Computed values

formula & space group & case & functional & remark & result & expt. \\
\hline
Pb$_3$C$_2$Ge & P3m1 & (11$\bar{2}$0) slab, 8.0 Å thick & WC & doubtful: it includes the strain energy of another functional's geometry & surface energy 0.61 J/m2 & - \\
ordered SiAs$_{0.5}$P$_{0.5}$ & - & neutral antisite As on the P sublattice (AsP) (site 1 of 3) in a sheet, cell size N$_{atoms}$ = 36 & LDA & doubtful & ionization energy 5.85 eV & - \\
CaCo2P2 & I4/mmm & (100) surface, 7.7 Å film & revPBE & doubtful: it includes the strain energy of another functional's geometry & surface energy 1.31 J/m2 & - \\
TiNbAl$_4$ & Amm2 & (010) slab, 7.8 Å thick & PBE & - & mean distance to the nearest neighbour 2.723 Å; distance between the film's outermost nuclei 6.109 Å; shortest distance between two atoms 2.653 Å & - \\
ordered Sn$_{1.5}$Ge$_{0.5}$SiN$_4$ & Pm & - & PBE & - & calculated widest gap near the Fermi level 1.381 eV; calculated gap between filled and empty levels 1.381 eV & - \\
B1 potassium iodide & - & (001) slab, 7.0 Å thick & PBE & - & ionization energy 5.79 eV & KI (Fm-3m): ionisation energy = 7.19 eV (photoelectric threshold) \\
1T-TaS2 & P-3m1 & sheet, 3 layers & optB88-vdW & - & calculated band gap 0.00 eV & - \\
ordered Sn$_{0.75}$Si$_{0.25}$ & Fmm2 & - & r2SCAN & - & volume 32.9 Å³/atom & - \\
ZrNbN$_2$ & P$\bar{6}$m2 & (11$\bar{2}$0) slab, 4.6 Å thick & r2SCAN+rVV10 & - & calculated band gap 0.00 eV & - \\
chalcopyrite CuGaTe2 & I-42d & (110) surface, 8.5 Å film & r2SCAN & - & ionization energy 4.91 eV & - \\
Cu2Sb-type MnAlGe & P4/nmm & (100) surface, 3.8 Å film & LDA & doubtful: it includes the strain energy of another functional's geometry & surface energy 1.88 J/m2 & - \\
ordered LiTa$_{0.5}$Nb$_{0.5}$O$_3$ & R3 & Cd-for-Li substitution (CdLi) (site 1 of 2), substitution level 1/8 & PBE & - & substitution energy 3.90 eV & - \\